First-principles data

amorphous InGaZnO4, O atom (bonded to 1 In and 3 Zn; 3.17 Å from the defect) at interstitial H (charge -1; as H on metal; nearest metals Zn at 1.7 Å, Zn at 1.7 Å, Ga at 2.8 Å, Zn at 3.4 Å and Ga at 3.5 Å) by LAK on r2SCAN geometries (remark: such values missed their lab check; a learned potential made the glass; usually not the lowest form at this charge; includes a lasting rearrangement of the glass) => quadrupole coupling C_Q of ¹⁷O 1.50 MHz